Calculations on an O atom (bonded to C and Al, and to Ta of the surface) of intact adsorbed AlMe2(OiPr) on clean, distorted cubic TaN(100) surface (surface coverage 0.65 nm⁻²) with r2SCAN+rVV10 (remark: the thin slab distorts; the surface is metastable, as it has a lower form) yield an oxygen–carbon bond length of 1.44 angstrom, an oxygen–aluminum bond length of 1.82 angstrom, a bond length between adsorbate O and surface Ta of 2.14 angstrom and a height above the topmost non-hydrogen atom of the adsorbate-free surface of 1.6 angstrom. With r2SCAN+rVV10, we obtain for an O atom (bonded to C and Ti) of intact adsorbed Ti(OMe)4 on bare Rh(111) (coverage 1.01 per nm²) an oxygen–carbon bond length of 1.41 angstrom, an oxygen–titanium bond length of 1.81 angstrom and a height above the topmost non-hydrogen atom of the adsorbate-free surface of 3.5 angstrom. Calculations on a complex of an O interstitial defect and substitutional Mg on the Si site in 4H-SiC (4H, q = -1, Cs symmetry) with HSE06 at r2SCAN's lattice yield a length of the defect's O-C bond of 1.349 angstrom. With r2SCAN+rVV10, we obtain for an O atom (bonded to C) of intact adsorbed CO2 on p(2×2) asymmetric-dimer phase of clean Si<sub>0.5</sub>Ge<sub>0.5</sub>(100) (surface coverage 0.82 nm⁻²) (remark: one random arrangement of the alloy) an oxygen–carbon bond length of 1.18 angstrom and a height above the topmost non-hydrogen atom of the adsorbate-free surface of 2.5 angstrom.